Simulation summary

| compound | space group | theory | result |
|---|---|---|---|
| MgGa2Se2STe | P1 | LDA | electron effective mass m* 0.17 mₑ |
| Nb5V | Cmmm | MACE-MPA-0 (machine-learned potential) | lowest zone-center optical phonon frequency (negative if imaginary) 115.9 cm^-1 |